Simulation summary

1. a single Y adatom on Rh(111): GGA-PBEsol (remark: the same calculation in r2SCAN+rVV10 missed its lab check on metal adatoms) adsorption energy from the free atom (negative if bound) -6.859 eV
2. single Ni adatom on 3% biaxially tensile-strained Cu(100): GGA-PBEsol (remark: the same calculation in r2SCAN+rVV10 missed its lab check on metal adatoms) adsorption energy from the free atom (negative if bound) -4.147 eV
3. single Pt atom adsorbed on the H-passivated Si(100)-2×1 surface with one H per dimer atom: r2SCAN+rVV10 (remark: this method missed its lab check on metal adatoms; the adatom is metastable, as it's lower once it enters or rearranges the surface) adsorption energy from the free atom (negative if bound) -5.031 eV